Crystal, System, Method, Remark, Spin-up minus spin-down s-electron count in the atomic PAW sphere [electrons], p contribution to the atom's net spin in its projector augmented-wave (PAW) sphere [electrons], on-site d spin population (PAW sphere) [electrons]
amorphous InGaZnO4, "In atom (neighbours O at 2.06, 2.07, 2.11 and 2.64 Å; nearest metal Ga at 3.28 Å; 1.91 Å from the defect) with the most spin in its sphere at an O vacancy (charge +1; the missing O was bonded to 2 In and 1 Ga; nearest metals In at 1.9 Å, In at 2.0 Å, Ga at 2.6 Å, Ga at 2.7 Å and In at 3.5 Å)", HSE06 on r2SCAN geometries, a learned potential made the glass, 0.104, 0.071, 0.004